crystal & case & method & remark & transition level above valence band of In0.5Ga0.5As (+1/0) [eV] & transition level above valence band of In0.5Ga0.5As (+1/-1) [eV] & transition level above valence band of In0.5Ga0.5As (0/-1) [eV] \\
\hline
an O vacancy with added F near the interface of Al2O3 on In0.5Ga0.5As(110) & 0.3 Å into the amorphous Al2O3 from interface 1, the upper (110) face of In0.5Ga0.5As against Al2O3 & r2SCAN & one site in one model; one charge is only metastable; the glass itself may hold the carrier; the same calculation in HSE06 missed its lab check & 0.74 & 0.77 & 0.80 \\